compound; space group; system; functional; result
orthorhombic CrCu3; Pmmn, orthorhombic; -1% biaxial strain in the (001) plane; PET-OMat-S (machine-learned potential); mean atomic volume 12.4 A^3/atom
Ti4Ni4GeSi3; Pm; +1% uniaxial strain along [100]; PBEsol; "near-Fermi-level density of states (DOS, window half-width ≈ 0.4 eV) 0.534 states/eV per atom; E_strain 0.860 meV per atom; uniaxial normal stress (compression negative) 2.223 GPa"